| Formula | Space group | Functional | Remark | Result |
|---|---|---|---|---|
| AgCdSn | I4mm | PET-MAD-S 1.6 (machine-learned potential) | - | C11 83.16 GPa; C12 51.29 GPa; C13 48.35 GPa; C33 84.03 GPa; C44 -25.34 GPa |
| NNbTa | P-3m1, No. 164 | PET-MAD-S 1.6 (machine-learned potential) | - | C11 361.6 GPa; C12 153.1 GPa; C13 173.4 GPa; C33 386.8 GPa; C44 19.03 GPa |
| HgS2Sn | P3m1, No. 156 | PET-OMAD-S (machine-learned potential) | doubtful: it relaxed to a cell whose proportions differ from the given one's by over 8% | C11 76.63 GPa; C12 21.58 GPa; C13 5.22 GPa; C33 21.42 GPa; C44 -2.26 GPa |
| Au6Cu | P4/mmm | SevenNet-l3i5 (machine-learned potential) | - | C11 122.6 GPa; C12 129.2 GPa; C13 105.8 GPa; C33 140.9 GPa; C44 31.03 GPa |
| F6SnSr | R-3m, No. 166 | SevenNet-0 (machine-learned potential) | doubtful: the cell is unstable against strain in DFT | C11 55.93 GPa; C12 76.06 GPa; C13 37.89 GPa; C33 104.8 GPa; C44 7.37 GPa |
| HfInZn | P4/nmm | PET-MAD-S 1.6 (machine-learned potential) | doubtful: the cell is unstable against strain in DFT | C11 106.9 GPa; C12 40.37 GPa; C13 57.53 GPa; C33 80.57 GPa; C44 -35.50 GPa |
| Na2BiIO6 | Fm-3m | DFT-PBEsol | doubtful: the cell is unstable against strain in DFT | C11 264.8 GPa; C12 45.66 GPa; C44 -102.2 GPa |
| Ba2CdNi | R3m, No. 160 | PET-OMat-S (machine-learned potential) | - | C11 29.78 GPa; C12 20.97 GPa; C13 6.56 GPa; C33 15.85 GPa; C44 -1.27 GPa |
| GaPt2Si | P4/mmm, No. 123 | PET-OMat-S (machine-learned potential) | - | C11 177.2 GPa; C12 169.7 GPa; C13 118.3 GPa; C33 153.9 GPa; C44 -95.41 GPa |
| BrNaO2Sr2 | R-3m, No. 166 | DFT-PBEsol | - | C11 81.25 GPa; C12 35.15 GPa; C13 26.35 GPa; C33 93.36 GPa; C44 0.26 GPa |
| CuIrPdTi | F-43m, No. 216 | PET-OMAD-S (machine-learned potential) | - | C11 188.3 GPa; C12 218.3 GPa; C44 113.5 GPa |
| HfNb8 | I4/mmm, No. 139 | SevenNet-0 (machine-learned potential) | - | C11 188.8 GPa; C12 141.3 GPa; C13 144.0 GPa; C33 196.8 GPa; C44 -1.80 GPa |
| CuNb4Sc | P4/mmm, No. 123 | DFT-PBEsol | doubtful: the cell is unstable against strain in DFT | C11 210.3 GPa; C12 111.9 GPa; C13 107.4 GPa; C33 232.3 GPa; C44 36.52 GPa |
| BaGaPt4 | F-43m, No. 216 | PET-OMat-S (machine-learned potential) | doubtful: the cell is unstable against strain in DFT | C11 162.6 GPa; C12 94.26 GPa; C44 -226.6 GPa |
| AlMnNiPt | F-43m, No. 216 | DFT-PBEsol | doubtful: the cell is unstable against strain in DFT | C11 171.3 GPa; C12 195.8 GPa; C44 105.5 GPa |
| VNb2 | P-3m1 | PET-OMat-S (machine-learned potential) | - | C11 177.2 GPa; C12 167.1 GPa; C13 152.1 GPa; C33 194.7 GPa; C44 24.53 GPa |
| CdHg2SnTe4 | I-4, No. 82 | DFT-PBEsol | doubtful: the cell is unstable against strain in DFT | C11 42.28 GPa; C12 35.00 GPa; C13 34.03 GPa; C33 44.02 GPa; C44 -14.02 GPa |
| Al2CuNi | Fm-3m, No. 225 | EAM (force field) | - | C11 57.94 GPa; C12 66.11 GPa; C44 55.95 GPa |
| TiNb2AlC3 | R3m | DFT-PBEsol | doubtful: the cell is unstable against strain in DFT | C11 368.9 GPa; C12 169.5 GPa; C13 121.1 GPa; C33 303.4 GPa; C44 -231.2 GPa |
| FeGeMn2 | F-43m, No. 216 | HSE12 | doubtful | C11 -43.41 GPa; C12 95.68 GPa; C44 40.72 GPa |
| VTl2F4 | I4/mmm | HISS | - | C11 106.8 GPa; C12 26.98 GPa; C13 26.53 GPa; C33 54.32 GPa; C44 -6.81 GPa; largest atomic spin magnetic moment 2.447 Bohr magnetons |
| ZrV4W | F-43m | SevenNet-l3i5 (machine-learned potential) | - | C11 198.1 GPa; C12 175.9 GPa; C44 -23.47 GPa |
| AlCu2Pt | F-43m, No. 216 | SevenNet-0 (machine-learned potential) | - | C11 150.8 GPa; C12 172.6 GPa; C44 58.52 GPa |
| Na2SbSe4Tl | I-42m, No. 121 | PET-OMat-S (machine-learned potential) | - | C11 35.71 GPa; C12 12.72 GPa; C13 11.71 GPa; C33 18.21 GPa; C44 4.70 GPa |
| Pb6S3Se2Te | P3m1, No. 156 | MACE-MPA-0 (machine-learned potential) | - | C11 34.93 GPa; C12 39.44 GPa; C13 15.11 GPa; C33 44.33 GPa; C44 8.05 GPa |
| BaHfS3 | R-3c, No. 167 | MACE-MPA-0 (machine-learned potential) | - | C11 86.98 GPa; C12 88.18 GPa; C13 47.90 GPa; C33 103.1 GPa; C44 -28.63 GPa |
| Cu2MoRh | P4/mmm, No. 123 | DFT-PBEsol | doubtful: the cell is unstable against strain in DFT | C11 305.8 GPa; C12 200.8 GPa; C13 202.6 GPa; C33 225.8 GPa; C44 98.95 GPa |
| InLaN4Sc2 | I4/mmm, No. 139 | PET-OMAD-S (machine-learned potential) | doubtful: the cell is unstable against strain in DFT | C11 248.2 GPa; C12 114.2 GPa; C13 136.6 GPa; C33 321.6 GPa; C44 -80.70 GPa |
| Sr2GaO4 | I4/mmm | HSE12s | - | C11 188.8 GPa; C12 75.70 GPa; C13 84.73 GPa; C33 239.0 GPa; C44 -30.68 GPa |
| Nb2Pt2Sr | I4/mmm, No. 139 | DFT-PBEsol | doubtful: the cell is unstable against strain in DFT | C11 155.8 GPa; C12 86.61 GPa; C13 122.4 GPa; C33 178.9 GPa; C44 -38.54 GPa |
| FeGe3Mn4 | P4/mmm, No. 123 | PET-OMat-S (machine-learned potential) | - | C11 67.09 GPa; C12 72.12 GPa; C13 62.07 GPa; C33 191.2 GPa; C44 12.34 GPa |
| Ta5Zn | P-62m, No. 189 | PET-MAD-S 1.6 (machine-learned potential) | - | C11 68.19 GPa; C12 317.4 GPa; C13 103.6 GPa; C33 251.7 GPa; C44 23.13 GPa |